Computed values

* Er3ZnN (Pnma): r²SCAN formation enthalpy -1.0 eV per atom
* half-Heusler NbIrGe (F-43m): r²SCAN formation enthalpy -0.7 eV per atom
* Ni₃Bi₂S₂ (I2₁3): r2SCAN+rVV10 formation enthalpy -0.3 eV per atom
* GeTe₂ (P6₃mc): r2SCAN+D4 formation enthalpy 0.1 eV per atom
* LiMgAlSi₃As₆ (P2₁): r²SCAN formation enthalpy -0.4 eV per atom
* RuZn₃ (I4/mmm): r²SCAN formation enthalpy -0.1 eV per atom
* fergusonite YNbO₄ (C2/c): HSE06 formation enthalpy -3.3 eV per atom
* HgCd(SH)SCl (P2₁/m): HSE06+D3 formation enthalpy -0.5 eV per atom